First-principles data

crystal	space group	system	theory	remark	result
Ca2Pt3AlGe4	P-4m2	V_{Ca}^{×} defect, 30-atom supercell	r2SCAN	-	near-Fermi-level density of states (DOS, window half-width ≈ 0.4 eV) 0.431 states/eV per atom
Pd3Cu7	P-1	Zn_{Pd} defect (next to 12 Cu), 1 out of 9	r2SCAN	-	energy of substitution 0.00 eV
BiSbSe3	Pmn2_1	O_{i}^{×} defect, 40-atom supercell	LDA	-	calculated widest gap in the density of states around E_F 0.770 eV; calculated E_LUMO − E_HOMO 0.770 eV
hexagonal ZnTiO3	-	Ni_{Zn} defect, 12.5% Ni-doped	PBEsol+U	-	cell spin magnetic moment 2 Bohr magnetons; largest on-site spin moment 1.709 Bohr magnetons
ordered In0.625Ga0.375Te0.375Se0.625	P1	V_{Se}^{×} defect (site 1 of 5), 32-atom supercell	HSE06+D3(BJ)	-	calculated widest gap in the density of states around E_F 0.871 eV; calculated E_LUMO − E_HOMO 0.871 eV
anti-bixbyite Mg3N2	-	W_{Mg} defect, 1 out of 24	HSE06	-	unit-cell parameter a 9.966 Å; mean dopant-site bond length (CN = 4) 2.186 Å; volumetric strain based on volume per atom 1.367 %
TaGa2Al	I4/mmm	(100) slab, t_film = 3.8 Å	optB88-vdW	-	electron work function 4.42 eV
V3Ru2Fe2	R-3m	-	PBEsol	-	polycrystalline transverse sound velocity 3.157 km s⁻¹; elastic Debye temperature θ_D 455.2 K
La2Pd2Bi	P4/mbm	V_{Bi}^{×} defect, 30-atom supercell	rSCAN	-	near-Fermi-level density of states (DOS, window half-width ≈ 0.4 eV) 0.581 states/eV per atom
TaRh2Zn	I4/mmm	(100) slab, t_film = 10.2 Å	WC	-	electron work function 4.39 eV
Ru3Ga2Al	Cmmm	(100) slab, t_film = 8.4 Å	HSE06	doubtful: it includes the strain energy of another functional's geometry	surface energy σ 2.20 J/m^2
ordered Ga0.5Al0.5Se0.5S0.5	P-3m1	V_{Ga}^{×} defect, 32-atom supercell	MVS	doubtful: the moment doesn't fit the electron count, so bands are partly filled on this k-mesh	cell spin magnetic moment 0.868 Bohr magnetons; largest on-site spin moment 0.155 Bohr magnetons
MoRuNi	P2_1/m	(010) slab, t_film = 6.3 Å	PET-OMat-S (machine-learned potential)	-	surface energy σ 2.40 J/m^2
Ba2Au3Sn4Ge	P-4m2	V_{Au}^{×} defect (4-fold site), 30-atom simulation cell, with respect to the elemental phases	LDA	doubtful: it includes the strain energy of another functional's geometry	E_f 1.21 eV
TiCoNi2Si2	P2_1/m	(001) slab, t_film = 13.9 Å	r2SCAN	-	near-Fermi-level density of states (DOS, window half-width ≈ 0.2 eV) 0.636 states/eV per atom
DyWB4	Pbam	(010) slab, t_film = 11.6 Å	PBEsol	-	electron work function 4.28 eV
TaMo3Se8	Imm2	-	r2SCAN	-	near-Fermi-level density of states (DOS, window half-width ≈ 0.4 eV) 0.293 states/eV per atom
BaAuZn2Si	I4mm	(100) surface, 6.6 Å film	LDA	-	calculated E_gap 0.00 eV
Y2ZrZn3	P-3m1	-	HSE06	doubtful: it includes the strain energy of another functional's geometry	formation energy from the elements -0.30 eV/atom
Rb2NaIrBr6	P-3m1	-	HLE17	doubtful	electron effective mass 1.54 m_0
BaHfP2	R-3m	(11-20) slab, t_film = 3.9 Å	mTASK	-	CBM depth below vacuum 1.54 eV
NaCdVO4	Cmcm	P_{O} defect (2-fold site), 1 out of 16	r2SCAN+rVV10	doubtful: the result may have an error that comes from the set-up or the analysis	largest on-site spin moment 0.463 Bohr magnetons
RbKAuAs	Ama2	(110) slab, t_film = 7.3 Å	PBEsol	-	surface energy σ 0.47 J/m^2
Ba2SeTe	Pmmn	(001) surface, 9.6 Å film	evGW0@r2SCAN	-	calculated E_g^dir 3.735 eV
BaGa2Se2Te2	Cccm	V_{Ba}^{×} defect, 42-atom simulation cell, with respect to the elemental phases	GAM	doubtful: it includes the strain energy of another functional's geometry	E_f 5.10 eV
La2Pt3HfGe4	P-4m2	Al_{Pt} defect (4-fold site), 16.7% Al-doped	SG4	-	near-Fermi-level density of states (DOS, window half-width ≈ 0.4 eV) 0.449 states/eV per atom
HfMo2Ti2S5Se5	Cm	-	HSE06	-	calculated E_gap 0.00 eV
Nb3WV2C6	Pm	Vac_{Nb}^{×} defect (site 2 of 3), 24-atom simulation cell, with respect to the elemental phases	r2SCAN	-	E_f 4.03 eV
ordered MgGe0.5Si0.5N2	Pmn2_1	Fe_{Si} defect, 1 out of 4	LDA	-	cell spin magnetic moment 4 Bohr magnetons; largest on-site spin moment 3.128 Bohr magnetons
Ag3AsO4	P-43n	Co_{As} defect, 1 out of 4	r2SCAN+rVV10	-	energy of substitution 2.80 eV
ordered Y2Ga0.5Sc0.5N3	C2/m	-	HSE06	-	average distance from Y to its 6 nearest neighbors 2.391 Å; average distance from Ga to its 6 nearest neighbors 2.350 Å
WAs2	C2/m	-	HSE06	-	calculated E_gap 0.00 eV